Calculated properties

gas-phase reaction between Si(OCH3)4 and atomic F yielding Si(OCH2)(OCH3)3 and HF by abstraction by PBE0-D3(BJ)//ωB97X-D3(BJ) → reaction enthalpy at 298 K -158.5 kJ/mol
clean (10-10) surface of ruthenium, recoil ejection of Ru from the surface, 11.24 eV recoil of the topmost Ru atom (8 Ru-Ru bonds to the surface) at 25° to the outward normal, random open azimuth, 0.92 nm² supercell, 0 K, one trajectory by r2SCAN molecular dynamics → rise of the Ru (at 128.13 fs) 3.53 Å, rise of the Ru (at 162.59 fs) 4.03 Å, rise of the Ru (at 201.72 fs) 4.51 Å
H_i defect in amorphous In-Sn-Zn oxide, cation ratio In:Sn:Zn = 3:1:2 by HISS + transition-state theory with r2SCAN prefactors (remark: a learned potential made the glass; the activation energy is too high, to judge by measurements on In-Ga-Zn oxides) → standard deviation over samples of the activation energy of the defect's diffusivity (charge +1, 100 to 400 °C) 0.12 eV
OH-saturated 4H-SiC(0001), each outermost Si carrying one OH, ordered monolayer of the aminosilane C11H19NSi (O-H* + R-SiMe2(NMe2) → O-SiMe2R* + HNMe2, R = benzyl) by BEEF-vdW on rev-vdW-DF2 geometries (remark: not checked against measurements; on the hexagonally stacked one of this polytype's two terraces; a small difference, which magnifies errors) → reaction energy per added molecule (on going from 2.04 to 2.44 per nm², negative if favourable) 1.5 eV, reaction energy per added molecule (on going from 2.44 to 3.05 per nm², negative if favourable) -0.6 eV
ZB gallium arsenide, substitutional beryllium on the gallium site neighboring the gallium vacancy, total magnetic moment 0 μB for q = 0 and 1 μB for q = -1, metastable configuration at q = -1 by DFT-HSE06 (remark: the same atoms are lower as another defect; the spin is unsure; may be a broken-symmetry spin state; such values missed their lab check) → effective phonon energy (charge 0, along the 0/-1 configuration coordinate) 9 meV, relaxation energy (charge -1, from the geometry of charge 0) 0.24 eV, Huang Rhys factor (charge -1, from the geometry of charge 0) 20, effective phonon energy (charge -1, along the 0/-1 configuration coordinate) 12 meV, emission width at 0 K (electron capture at charge 0) 0.10 eV
low quartz (silica), substitutional nitrogen on the oxygen site neighboring interstitial sodium, charge +1, spin 1/2, about C1 symmetry, nucleus: O with 2 Si at 1.61 Å, 2.67 Å from the atom with the most spin by DD-PBE0 on HSE06 geometries → isotropic ¹⁷O hyperfine coupling a -11.6 MHz, axial ¹⁷O hyperfine coupling b (A∥ = a + 2b) -3.70 MHz, quadrupole coupling eQVzz/h of ¹⁷O -5.41 MHz, net spin on the atom (in its Voronoi cell) 0.019 electrons
O-vacancy defect close to the Al2O3 (amorphous)/SnO(001) heterointerface, 3-coordinated site (all Al) in amorphous Al2O3, 3.8 Å away from interface 2 by HISS (remark: one site in one model; a nearby site is lower; a lower state of another sort isn't counted; not converged with the cell's size; a lower structure may be missing; the same calculation in HSE06 missed its lab check) → effective correlation energy U (charge +1) 0.77 eV
O vacancy near the o-Hf0.5Zr0.5O2(100)/a-Al2O3 interface, 2.1 Å from interface 1 on the o-Hf0.5Zr0.5O2 side, site with 2 Hf and 1 Zr neighbours by DFT-HSE06 (remark: one site in one model; a metastable level; this method missed its lab check; includes rebonding) → vertical level above valence band of orthorhombic Hf0.5Zr0.5O2 (charge -2 to -1) 4.21 eV, relaxation energy after the vertical transition (charge -2 to -1) 0.94 eV, mass-weighted displacement ΔQ between the charge states (-1/-2) 4.6 amu^½ Å
adsorbate-free Ir(111), band of the antisymmetric C-H stretch of CH3 bonded to Pt (4 modes per cell) at the reacting site after the step Pt(MeCp)Me3 → Pt(MeCp)Me2* + Me*, supercell cross-section 1.0 nm² by rev-vdW-DF2 (remark: other bonds also changed, which the equation doesn't show; the product may have lower forms) → mean length of the stretching bonds 1.101 Å
additional rhodium atom in the amorphous MgAl2O4 matrix, q = 0, average of the lowest-energy sites of the cells by DFT-r2SCAN (remark: not checked against measurements; a learned potential made the glass) → solution energy (against bulk Rh) 3.39 eV, solution energy (against a free Rh atom) -2.02 eV
amorphous In-Ga-Zn oxide (In:Ga:Zn = 3:1:1), O atom (bonded to 2 In and 1 Ga; 3.71 Å from the defect) at an O vacancy (charge 0; the missing O was bonded to 2 In and 1 Ga; nearest metals In at 1.6 Å, Ga at 1.7 Å, In at 2.2 Å, In at 3.1 Å and Zn at 3.5 Å) by LAK on r2SCAN geometries (remark: such values missed their lab check; a learned potential made the glass) → quadrupole coupling C_Q of ¹⁷O 4.61 MHz
baddeleyite (zirconia), substitutional aluminum on the zirconium site neighboring substitutional nitrogen on the oxygen site, energetically preferred configuration in each charge state by DFT-HSE06 (remark: not checked against measurements) → relaxation volume (charge +2, Fermi level at the valence band top) -1.0 Å³, relaxation volume (charge +2, Fermi level at the conduction band bottom) -2.1 Å³, slope of the formation energy with tensile biaxial strain in the (001) plane (charge +2, Fermi level at the valence band top) -42 meV/%, slope of the formation energy with tensile strain under uniaxial stress along [100] (charge +2, Fermi level at the valence band top) -32 meV/%
hydrogen-covered germanium (001) 2×1 surface, reaction SiH3CH3(g) + H* → SiH2CH3* + H2(g) (exchange with a surface group; the two bonds swap partners) at a surface Ge atom, periodic surface cell, 2.56 nm² by ωB97M-V//r2SCAN+rVV10 with a CCSD(T) cluster correction (remark: not checked against measurements) → activation barrier (from the adsorbed state) 2.65 eV, transition-state energy (relative to the separated reactants) 2.32 eV, reverse barrier (from the adsorbed products) 2.69 eV, overall barrier (largest rise from any state to a later one, desorption included) 2.65 eV
[As(C2H4NO2)(OH)3]− in water, seesaw, singlet, ligand bound by 1 amine N; ligand, in any protonation state: glycinate by ωB97M-V/SMD//B3LYP-D4 with no outer waters → HOMO energy -8.848 eV, LUMO energy (may be a diffuse state) 1.166 eV, continuum solvation energy -307.9 kJ/mol, dipole moment (about the center of mass) 14.16 D
H diffusing outward at the W(110) surface, adsorbate density 15.8 H nm⁻² (9/cell), subsurface-to-surface path of the weakest-bound atom between its lowest-energy sites, initial depth up to 2.15 Å, remaining adsorbates on the surface by BEEF-vdW on rescaled rev-vdW-DF2 geometries (remark: not checked against measurements; metastable, as a structure with another adatom moved lies lower; the saddle leads to a state with another adatom moved; not the effective barrier, as the route passes a lower minimum that would trap the atom) → energy of the saddle point relative to the starting site (without zero-point energy) 0.10 eV
precursor complex for gas-phase protolysis, V(N(CH3)2)4 + CH3OH → V(N(CH3)2)3(CH3O) + HN(CH3)2, 2S+1 = 2 by PW6B95-D3(BJ)//ωB97X-D3(BJ) (remark: not checked against measurements) → enthalpy at 298 K relative to the separated reactants -20.8 kJ/mol
wurtzite zinc oxide, substitutional beryllium on the zinc site, zero net charge by r2SCAN + T-matrix (remark: not checked against measurements) → lowest resonant phonon-scattering frequency (sharp or broad, from the scattering phase shifts) 5.5 THz
hydroxylated bixbyite In2O3(111), with 3.4 bridging OH per nm², reaction O-GaEt2* + H2O → O-GaEt(OH)* + C2H6 (co-reactant's ligand exchange; following O-H* + GaEt3 → O-GaEt2* + C2H6; the grafted Ga is bonded to one O and one OH of the surface), 1.78 nm² cell by transition-state theory on ωB97M-V//r2SCAN+rVV10 (remark: r2SCAN+rVV10 missed its lab check on barriers; a higher saddle may lie on the way; the barrier may be largely the molecule's release from another site) → log10 of the rate of crossing the barrier in s⁻¹ (from the gas at 1 Torr, per free site, 200 °C) -2.1, log10 of the rate of crossing the barrier in s⁻¹ (from the gas at 1 Torr, per free site, 300 °C) -1.4, log10 of the rate of crossing the barrier in s⁻¹ (from the gas at 1 Torr, per free site, 400 °C) -0.9, log10 of the rate constant of crossing the barrier in s⁻¹ (from the adsorbed state, 100 °C) -5.3, log10 of the rate constant of crossing the barrier in s⁻¹ (from the adsorbed state, 200 °C) -1.4, log10 of the rate constant of crossing the barrier in s⁻¹ (from the adsorbed state, 300 °C) 1.1
Al3Os2 in #139, unsupported nanowire of diameter 0.75 nm with its axis along [100], made, Al6Os4 per period, 10 atoms in total by RPBE on rescaled r2SCAN geometries (remark: not checked against measurements) → excess energy over the bulk crystal (0 K) 1.021 eV/atom, excess energy per nominal surface area (0 K) 2.19 J/m²
amorphous GaZnO_x (Ga/Zn = 1/5), Zn atom (bonded to 4 O; 3.53 Å from the defect) at an O vacancy (charge 0; the missing O was bonded to 1 Ga and 3 Zn; nearest metals Ga at 1.6 Å, Zn at 1.7 Å, Zn at 2.6 Å, Zn at 2.8 Å and Ga at 3.2 Å) by LAK on r2SCAN geometries (remark: such values missed their lab check; a learned potential made the glass) → quadrupole coupling C_Q of ⁶⁷Zn 24.1 MHz
rutile GeO2 in P42/mnm, As on Ge's site, charge 0, spin 1/2, about D2h symmetry, nucleus: Ge with 6 O at 1.86 to 1.91 Å, 3.45 Å from the atom with the most spin, mean of 4 alike by PBEsol on HSE06 geometries (remark: this charge is never the stable one; the isotropic part lacks core polarization) → isotropic ⁷³Ge hyperfine coupling a -25.4 MHz, axial ⁷³Ge hyperfine coupling b (A∥ = a + 2b) -0.20 MHz
hydroxylated monoclinic HfO2(-111), with 2.3 terminal OH and 2.3 bridging OH per nm², band of the Hf-O stretch of O bonded to Hf and Mo (mixed with the antisymmetric Hf-O stretch of O bonded to three Hf and Mo; the higher in wavenumber of 2 such; 2 modes per cell) at the reacting site after the step O-H* + O-MoO2Cl* → (O)2MoO2* + HCl (earlier: MoO2Cl2 binds at O-H and loses Cl as HCl), 1.3 nm² cell by DFT-PBEsol (remark: such values missed their lab check in r2SCAN+rVV10; other bonds also changed, which the equation doesn't show; the product may have lower forms; less sure, as it couples to atoms that were held) → harmonic wavenumber (intensity-weighted mean) 520 cm-1
diamond cubic silicon, interstitial rhodium, charge +1, spin 1, about Td symmetry, nucleus: Si with 4 Si at 2.33 to 2.35 Å, 4.82 Å from the atom with the most spin, mean of 4 alike by DFT-HSE06 (remark: the isotropic part lacks core polarization) → isotropic ²⁹Si hyperfine coupling a 3.48 MHz, axial ²⁹Si hyperfine coupling b (A∥ = a + 2b) 0.23 MHz
amorphous InGaZnO4 with a surface OH density of 6.9 nm⁻², reaction O-H* + Sn(iPr)(NMe2)3 → O-Sn(iPr)(NMe2)2* + HNMe2 (first ligand exchange), slab area 1.16 nm² per cell by r2SCAN+rVV10 (remark: one patch of a glass that a learned potential made; charges from the smooth valence density) → Bader charge of the reacting O atom at the transition state -1.31 e, Bader charge of the reacting H atom at the transition state 0.60 e, Bader charge of the reacting Sn atom at the transition state 1.98 e, Bader charge of the reacting N atom at the transition state -1.24 e